First-principles data

formula, space group, theory, remark, net moment [μB per atom]
antiperovskite Sm3AlC, -, DFT-r2SCAN, 4f moments left out, 0.00
YNi2Ge2, I4/mmm, r2SCAN+rVV10, -, 0.00
NbOBr2, C2, vdW-DF3-opt2, -, 0.00
Ag2PdBr6, R-3, HSEsol, -, 0.00
AgTa(BO3)2, R-3, DFT-HSE06, -, 0.00
HfOF2, I4122, r2SCAN+rVV10, -, 0.00
CaSiP, Pnma, LAK, -, 0.00
Lu2MoO4(SeO3)2, P-1, DFT-r2SCAN, -, 0.00